B2 Ga1 Ni1 O6 (P-1) (at 600 kelvin) was studied in r2SCAN+U, where its phonon frequency below which 50% of the heat is carried equals 117 cm^-1 and its phonon frequency below which 90% of the heat is carried equals 302 cm^-1.

Er2 O4 S1 Si1 (Cmce) (at 600 kelvin) was studied in r2SCAN, where its phonon frequency below which 50% of the heat is carried equals 53 cm^-1 and its phonon frequency below which 90% of the heat is carried equals 268 cm^-1.

Within r2SCAN+rVV10, H1 I1 Te1 Th1 (R3m) (at 300 kelvin) is found to have a phonon frequency below which 50% of the heat is carried of 38 cm^-1 and a phonon frequency below which 90% of the heat is carried of 84 cm^-1.

Bi1 Ca3 Te1 (Cmce) (at 300 kelvin) was studied in r2SCAN+rVV10, where its phonon frequency below which 50% of the heat is carried equals 30 cm^-1 and its phonon frequency below which 90% of the heat is carried equals 96 cm^-1.